DFT results

Crystal  Space group  Case  Theory  Remark  Result
zinc-blende SiC  -  manganese-for-silicon substitution, 3C polytype, charge -1, spin 2, about Cs symmetry, nucleus: Si with 4 C at 1.86 to 1.90 Å, 3.07 Å from the atom with the most spin, mean of 4 alike, the higher in isotropic coupling's size of 2 such  HSE  -  N↑ − N↓ in the atom's Voronoi cell 0.015 electrons; spin-up minus spin-down s occupation in the atom's PAW sphere 0.004 electrons; integrated p spin density inside the atomic PAW sphere 0.005 electrons
cubic C  Fd-3m  germanium-magnesium pair (Ge(C)–Mg(C)), charge -1, spin 1/2, about Cs symmetry, nucleus: C with 3 C at 1.45 to 1.53 Å and 1 Mg at 1.84 Å, 2.25 Å from the atom with the most spin  r²SCAN on HSE06 geometries  -  N↑ − N↓ in the atom's Voronoi cell 0.307 electrons
InP  -  carbon-vacancy pair (C(P)–V(P)), charge +1, spin 1/2, about Cs symmetry, nucleus: In with 3 P at 2.53 to 2.54 Å, with the most spin  HSE  this charge is never the stable one  N↑ − N↓ in the atom's Voronoi cell 0.287 electrons; spin-up minus spin-down s occupation in the atom's PAW sphere 0.028 electrons; integrated p spin density inside the atomic PAW sphere 0.129 electrons; integrated d spin density inside the atomic PAW sphere 0.004 electrons
zinc-blende Si0.5Ge0.5  -  niobium-for-silicon substitution, an ordered alloy, charge 0, spin 1/2, about D2d symmetry, nucleus: Si with 4 Ge at 2.39 to 2.40 Å, 3.97 Å from the atom with the most spin, mean of 8 alike  DD-PBE0 on HSE06 geometries  -  N↑ − N↓ in the atom's Voronoi cell 0.011 electrons
sinoite (Si2N2O)  -  boron-nitrogen pair (B(Si)–N(O)), charge -1, spin 1/2, about C1 symmetry, nucleus: Si with 1 O at 1.63 Å and 3 N at 1.70 to 1.75 Å, 3.93 Å from the atom with the most spin  HSE  -  N↑ − N↓ in the atom's Voronoi cell 0.005 electrons; spin-up minus spin-down s occupation in the atom's PAW sphere 0.001 electrons; integrated p spin density inside the atomic PAW sphere 0.002 electrons; integrated d spin density inside the atomic PAW sphere 0.001 electrons
ferroelectric orthorhombic HfO2  -  indium-for-hafnium substitution, charge 0, spin 1/2, about C1 symmetry, nucleus: Hf with 7 O at 2.05 to 2.20 Å, 2.14 Å from the atom with the most spin  HSE  a lower, rearranged state exists; the electron may be partly the host's own  N↑ − N↓ in the atom's Voronoi cell -0.007 electrons; integrated d spin density inside the atomic PAW sphere -0.007 electrons
monoclinic ZrO2  P2_1/c  titanium-oxygen pair (Ti(Zr)–O(i)), charge -1, spin 1/2, about C1 symmetry, nucleus: Zr with 7 O at 2.06 to 2.28 Å, 3.2 Å from the atom with the most spin  DD-PBE0 on HSE06 geometries  this charge is never the stable one  N↑ − N↓ in the atom's Voronoi cell -0.006 electrons
GaP  -  copper-for-gallium substitution, charge 0, spin 1, about C3v symmetry, nucleus: P with 4 Ga at 2.36 to 2.37 Å, 5.98 Å from the atom with the most spin, mean of 3 alike  HSE  sensitive to the k-mesh  N↑ − N↓ in the atom's Voronoi cell 0.021 electrons; spin-up minus spin-down s occupation in the atom's PAW sphere 0.001 electrons; integrated p spin density inside the atomic PAW sphere 0.013 electrons
hexagonal La2O3  P-3m1  nitrogen-silicon pair (N(O)–Si(La)), charge +3, spin 1/2, on the O site with 4 La at a mean 2.39 Å, about C1 symmetry, nucleus: La with 6 O at 2.30 to 2.71 Å and 1 N at 2.71 Å, 2.71 Å from the atom with the most spin  r²SCAN on HSE06 geometries  -  N↑ − N↓ in the atom's Voronoi cell 0.001 electrons
C-type Y2O3  -  fluorine-hafnium pair (F(O)–Hf(Y)), charge -2, spin 1, on the Y site with 6 O at a mean 2.28 Å, about C1 symmetry, nucleus: Y with 6 O at 2.28 to 2.35 Å, 3.75 Å from the atom with the most spin  DD-PBE0 on HSE06 geometries  -  N↑ − N↓ in the atom's Voronoi cell 0.165 electrons
α-quartz SiO2  P3_221  hafnium-oxygen pair (Hf(Si)–O(i)), charge +2, spin 1, about C1 symmetry, nucleus: Si with 4 O at 1.56 to 1.90 Å, 2.73 Å from the atom with the most spin  PBEsol on HSE06 geometries  -  N↑ − N↓ in the atom's Voronoi cell 0.027 electrons
Ge  -  vacancy-fluorine pair (V(Ge)–F(i)), at the measured lattice, charge 0, spin 1/2, about Cs symmetry, nucleus: Ge with 4 Ge at 2.44 to 2.46 Å, 4.03 Å from the atom with the most spin, mean of 2 alike  HSE  sensitive to the k-mesh  N↑ − N↓ in the atom's Voronoi cell 0.033 electrons; spin-up minus spin-down s occupation in the atom's PAW sphere 0.005 electrons; integrated p spin density inside the atomic PAW sphere 0.014 electrons; integrated d spin density inside the atomic PAW sphere 0.001 electrons
tetragonal HfSiO4  I4_1/amd  manganese-for-hafnium substitution, charge 0, spin 3/2, about C2v symmetry, nucleus: Hf with 8 O at 2.09 to 2.27 Å, 3.47 Å from the atom with the most spin, mean of 2 alike  PBEsol on HSE06 geometries  -  N↑ − N↓ in the atom's Voronoi cell 0.001 electrons
diamond cubic Si  Fd-3m  In on Si's site next to S on Si's site, charge 0, spin 1/2, about C3v symmetry, nucleus: Si with 3 Si at 2.34 to 2.35 Å and 1 S at 2.39 Å, with the most spin, mean of 3 alike  HSE  probably depends on the cell's size  N↑ − N↓ in the atom's Voronoi cell 0.118 electrons; spin-up minus spin-down s occupation in the atom's PAW sphere 0.005 electrons; integrated p spin density inside the atomic PAW sphere 0.038 electrons; integrated d spin density inside the atomic PAW sphere 0.001 electrons
α-Al2O3  R-3c  Hf on Al's site next to Mg on Al's site, charge -1, spin 1/2, about C3 symmetry, nucleus: Hf with 6 O at 2.05 to 2.14 Å, part of the defect and with the most spin  r²SCAN on HSE06 geometries  -  N↑ − N↓ in the atom's Voronoi cell 0.608 electrons
ordered Hf0.5Zr0.5O2  Pc  fluorine-yttrium pair (F(O)–Y(Zr)), polar orthorhombic phase, Hf and Zr in alternate (001) planes, charge -1, spin 1/2, on the O site with 1 Hf and 2 Zr at a mean 2.11 Å, about C1 symmetry, nucleus: Y with 7 O at 2.14 to 3.05 Å and 1 F at 2.34 Å, part of the defect, 4.01 Å from the atom with the most spin  HSE  this charge is never the stable one  N↑ − N↓ in the atom's Voronoi cell 0.000 electrons